First-principles data

According to PBE, Ga7P2As5 [R3m] has a heat of formation of -0.36 eV atom⁻¹.
According to LDA, MnMg3Te4 [P-4m2, no. 115] has a heat of formation of -0.54 eV atom⁻¹.
At the revPBE+D3(BJ) level, Ga3AlN4 [Cm] (Cm order with 33% unlike pairs) (remark: doubtful: it includes the strain energy of another functional's geometry) shows a heat of formation of -0.68 eV atom⁻¹.
According to PBE, 19H-SiC [P3m1] (remark: doubtful: it includes the strain energy of another functional's geometry) has a heat of formation of -0.27 eV atom⁻¹. In the lab, SiC (phase not stated) shows a formation enthalpy of -65.3 kJ/mol (298 K).
At the PBE+D3(BJ) level, Re4S3Se3Te2 [Pm, no. 6] shows a heat of formation of -0.21 eV atom⁻¹.
According to LDA, ZnAu2 [Fd-3m, no. 227] has a heat of formation of 0.26 eV atom⁻¹.
According to PBEsol, MnAgNa2F6 [Fm-3m, no. 225] has a heat of formation of -2.15 eV atom⁻¹.
According to PBE, TiMoHfO6 [Imm2, no. 44] has a heat of formation of -2.56 eV atom⁻¹.
At the LAK level, PdPtFe [Imm2, no. 44] (remark: doubtful: it includes the strain energy of another functional's geometry) shows a heat of formation of -0.25 eV atom⁻¹.
According to LDA, CdAu3 [Fm-3m, no. 225] (remark: doubtful: it includes the strain energy of another functional's geometry) has a heat of formation of -0.10 eV atom⁻¹.
According to PET-OMat-S (machine-learned potential), Ge2SbInTe5 [P3m1, no. 156] (remark: doubtful: it includes the strain energy of another functional's geometry) has a heat of formation of -0.14 eV atom⁻¹.
According to PBEsol, BaSrCu4O4 [I-4m2] has a heat of formation of -1.39 eV atom⁻¹.
According to MACE-MPA-0 (machine-learned potential), LiAgSb2O6 [R32] has a heat of formation of -1.40 eV atom⁻¹.
At the MACE-MPA-0 (machine-learned potential) level, CuSbTe2O8 [Pm, no. 6] shows a heat of formation of -0.96 eV atom⁻¹.
At the LDA level, NbInP2I2 [P2/m, no. 10] (remark: doubtful: it includes the strain energy of another functional's geometry) shows a heat of formation of -0.25 eV atom⁻¹.
At the PBEsol level, Pb2Mg2As3P [R3m, no. 160] shows a heat of formation of -0.07 eV atom⁻¹.